Calculated properties

RhSn₂ (Fm3̄m, no. 225) ((001)-plane biaxial strain: -2%) was studied in DFT-r2SCAN, where its density equals 8.997 g/cm³, its mean nearest-neighbor separation equals 2.733 Å, its shortest Sn nearest-neighbour distance equals 2.733 Å, its maximum first-shell bond length around tin equals 2.733 Å and its ε_⊥ (normal to the (001) plane) equals 2.356 %. Experiment gives unstrained RhSn2 (CoGe2 type) a density of 9.39 g/cm³ (low-temperature form).
Within DFT-PBEsol, CaCu₅ (F4̄3m, no. 216) is found to have an atomic volume of 14 Å^3/atom.
Within DFT-PBEsol, PtAuZn (I4mm, no. 107) is found to have an electronic DOS in a window of about ±0.2 eV centered on the Fermi energy of 0.282 states/eV per atom, a ⟨v_F⟩ of 9.742 10⁵ m/s, a G_H of 46.62 GPa, an aggregate Young's modulus Y (VRH) of 129.1 GPa, a C11 of 268.6 GPa and a C12 of 128.9 GPa.
Within DFT-r2SCAN, LaTi₂Ni (P4/mmm, no. 123) is found to have a ρλ product along [001] of 11.17 10⁻¹⁶ Ω m².
Within DFT-PBEsol, PtAlSi (P4/nmm, no. 129) is found to have a formation energy per atom of -0.7 eV per atom.
Within AM05, Pb₂AlTaO₆ (Fm3̄m, no. 225) is found to have a min. optical phonon freq. at Γ (imag. as negative) of -42.62 cm⁻¹.
Within evGW0@r2SCAN, K2LiSb (F-43m) is found to have a computed minimum direct band gap of 2.213 eV.
Within DFT-PBEsol, Sr₂Fe₂OS₂H₂ (I4/mmm, no. 139) is found to have a net magnetization of 0.8 μB per atom.
MnCoNiZn (F4̄3m, no. 216) was studied in DFT-HSE06 (remark: doubtful), where its bulk modulus K equals 108 GPa.
Al₃BN₂Sb₂ (P3m1, no. 156) was studied in HISS, where its min. optical phonon freq. at Γ (imag. as negative) equals 36.02 cm⁻¹.
Sn3Si2 (I41/amd) was studied in DFT-HSE06, where its atomic volume equals 28 Å^3/atom.
Mg₂SnS₃O (Cm, no. 8) (shear strain of +3.6% between the [001] and [010] directions) was studied in DFT-r2SCAN (remark: without LO-TO splitting), where its highest optical phonon frequency at Γ equals 571 cm⁻¹.
Within DFT-PBEsol, AuAgTe4 (P2/c) is found to have a G_H of 21.94 GPa, an aggregate Young's modulus Y (VRH) of 54.93 GPa, a ν (Hill average) of 0.252, a longitudinal acoustic velocity (polycrystalline average) of 2.807 km s⁻¹, a polycrystalline transverse sound velocity of 1.617 km s⁻¹ and a Debye temperature (elastic) of 178.5 K.
Within TM, Fe₃Zn (Cmmm, no. 65) (remark: doubtful) is found to have a net magnetization of 0.8 μB per atom.
Within rVV10, SnSe (P3m1) (-2.4% biaxial strain in the (0001) plane) (remark: doubtful: it relaxed to a cell whose proportions differ from the given one's by over 8%) is found to have an electronic DOS in a window of about ±0.2 eV centered on the Fermi energy of 0.100 states/eV per atom, an E(ε) − E(0) of 5.487 meV/atom and an average in-plane stress (tensile positive) of -1.257 GPa.
Within HSE06+D3(BJ), CdSbO₂F (P2₁/m, no. 11) is found to have a computed E_gap of 3.2 eV.
anatase-type ZrO₂ was studied in SCAN (remark: doubtful: it includes the strain energy of another functional's geometry), where its relative energy vs. the P21/c polymorph equals 52.92 meV/atom.
InGa₆P₇ (R3m, no. 160) ((0001)-plane biaxial strain: -1%) was studied in DFT-r2SCAN, where its E(ε) − E(0) equals 2.576 meV/atom and its average in-plane stress (tensile positive) equals -1.996 GPa.
Within DFT-PBEsol, Mo₂RhPt (Pmmm, no. 47) is found to have a formation energy per atom of -0.3 eV per atom.
CsRbLi2Sn2S4 (Cm) was studied in DFT-r2SCAN, where its min. optical phonon freq. at Γ (imag. as negative) equals 25.79 cm⁻¹, its mean high-frequency relative permittivity equals 4.596 and its n_∞ (orientational average) equals 2.144.
Fe₂Pd₃Au (P4/mmm, no. 123) was studied in EAM (force field), where its G_H equals 44.11 GPa, its aggregate Young's modulus Y (VRH) equals 121.8 GPa, its C11 equals 256.8 GPa, its C12 equals 123.1 GPa, its C13 equals 159.3 GPa and its C33 equals 169.4 GPa.
AgZn2InSe4 (I-42m) (on the lattice of AgZn2InS4) was studied in PBEsol+D3(BJ), where its min. optical phonon freq. at Γ (imag. as negative) equals -50.69 cm⁻¹.
Within DFT-HSE06, Ga₂Si (C2/m, no. 12) (lattice parameters set to Ga₂Al values) is found to have an electronic DOS in a window of about ±0.2 eV centered on the Fermi energy of 0.358 states/eV per atom and a ⟨v_F⟩ of 12.91 10⁵ m/s.
Ca3MgO4 (Cmmm) (-1.6% uniaxial strain along [001]) was studied in DFT-r2SCAN, where its min. optical phonon freq. at Γ (imag. as negative) equals 154.7 cm⁻¹, its mean high-frequency relative permittivity equals 3.480 and its n_∞ (orientational average) equals 1.866.